When the etch step (*Si)(*SiH)2SiF + HF(g) + HF(g) → (*Si)(*SiH)SiF2 + *SiH2 + HF(g) (HF breaking the Si-Si chain bond, with a second HF as the proton's relay) on Si(110) surface with each topmost Si atom bonded to one H atom (1.25 nm² cell) is calculated with HSE06-D3(BJ)//r2SCAN+rVV10 with a CCSD(T) cluster correction (remark: r2SCAN+rVV10 missed its lab check on barriers; a lower path may exist), the barrier height ΔE‡ above the adsorbed pre-reaction complex is 2.62 eV, the barrier height relative to the separated reactants is 2.03 eV and the Ea,rev (from adsorbed products) is 2.59 eV.
When Mg at the Σ11 (113)[1-10] symmetric tilt grain boundary in fcc Cu (substituting for Cu 2.2 Å from the boundary plane, one solute atom per 0.85 nm²) is calculated with r²SCAN (remark: this method missed its lab check), the segregation energy relative to a substitutional site in bulk Cu (negative = favorable segregation) is -0.04 eV.
We ran PBEsol on HSE06 geometries on an O vacancy (charge +2; 5.2 Å into the amorphous Al2O3 from the interface; nearest its centre are O at 1.5 Å, Al at 1.9 Å and Al at 2.1 Å) in a stack of amorphous ZrO2 on amorphous Al2O3 (remark: atoms' shifts narrowly missed their lab check; one small model of the interface; includes a wider rearrangement of the stack) and found that its initial-state O 1s BE with the defect minus that without it, for one atom 3.4 Å from the defect center is 1.39 eV, its initial-state Al 2p BE with the defect minus that without it, for one atom 3.4 Å from the defect center is 0.55 eV, its initial-state Al 2p BE with the defect minus that without it, for one atom 3.5 Å from the defect center is 1.19 eV, its initial-state O 1s BE with the defect minus that without it, for one atom 3.5 Å from the defect center is 1.25 eV and its initial-state Al 2p BE with the defect minus that without it, for one atom 3.6 Å from the defect center is 0.60 eV.
We ran r2SCAN+rVV10 on wurtzite-structure GaN with 6.25% cation-site occupancy by zirconium and 2.08% charge-compensating metal-site vacancies (stress-free, one quasi-random Ga44Zr3N48 cell) and found that its effective number of nearest neighbors of Ga is 4.0, its mean bond length around Ga is 1.946 angstrom, its effective number of nearest neighbors of Zr is 4.1, its mean bond length around Zr is 2.074 angstrom, its effective number of nearest neighbors of N is 3.9 and its mean bond length around N is 1.952 angstrom.
We ran r2SCAN+rVV10 on the reaction FC6H4NH2 → C6H5FN* + H* (by C-H scission) on bare molybdenum(110) (1.12 nm² cell) (remark: not checked against measurements) and found that its reaction energy before product desorption, relative to the separated reactants is -3.36 eV.
When gaseous TiCpH (name: (cyclopentadienyl)hydridotitanium) is calculated with CCSD(T)//ωB97X-D3(BJ) (remark: not checked against measurements), the ionisation energy (vertical) is 6.70 eV, the IP_ad is 6.63 eV and the vertical first electron affinity is 0.17 eV.
We ran r²SCAN on polar orthorhombic HfO2 with Ce substituting for 6.25% of the cations ((111) film at -3% biaxial strain, one quasi-random Hf30Ce2O64 cell, uniform polarization reversal through the tetragonal structure) (remark: the same calculation in r2SCAN+rVV10 missed its lab check; real films switch at far lower fields) and found that its Ec (intrinsic, max. path slope, forward) is 12.1 MV/cm and its homogeneous-switching coercive field from the path's steepest slope, backward is 9.0 MV/cm.
When a 5-layer stack of MoS2 in AbA BcB AbA CaC AcA stacking (sites lettered from the bottom, anions in capitals) is calculated with LDA (remark: not checked against measurements), the valence-band maximum (VBM) vs. vacuum above the slab is -5.312 eV and the energy of the conduction band bottom with the top-side vacuum level set to zero is -4.559 eV.
We ran optB88-vdW//rev-vdW-DF2 on the reaction Mo((CH3)3CN)2(N(CH3)2)2(g) + 4 Si2Cl6(g) → MoSi2(s) + 6 SiCl4(g) + 2 CH3C(CH2)CH3(g) + 4 HCN(g) + 5 H2(g) (remark: this method missed its lab check, putting depositions too far uphill) and found that its ΔE_elec of reaction is 7.53 eV, its Gibbs free energy of reaction at 200 °C and 1 bar partial pressure of each gas is -1.81 eV, its Gibbs free energy of reaction at 300 °C and 1 bar partial pressure of each gas is -3.42 eV and its Gibbs free energy of reaction at 400 °C and 1 bar partial pressure of each gas is -5.03 eV.
When the Σ5 (430)/(100)[001] asymmetric tilt grain boundary in rock-salt TiN is calculated with r²SCAN (remark: not checked against measurements), the separation work with plain, relaxed crystal surfaces as the final state is 2.12 J m-2 and the bulk W_sep on the GB planes is 4.17 J m-2.
We ran ωB97M-V//ωB97X-D3(BJ) on the gas-phase dissociative electron attachment e⁻ + GaH2(NH3) → GaH(NH3) + H⁻ (remark: not checked against measurements) and found that its thermochemical threshold at 0 K is 1.15 eV.
We ran r²SCAN on an O atom (bonded to 3 In and 1 Ga at 1.90 to 2.33 Å) in amorphous 3:1:2 indium-gallium-zinc oxide (defect-free, quenched sample 5) (remark: such values missed their lab check; a learned potential made the glass) and found that its ¹⁷O quadrupole coupling constant (C_Q) is -1.98 MHz and its quadrupole asymmetry parameter η is 0.62.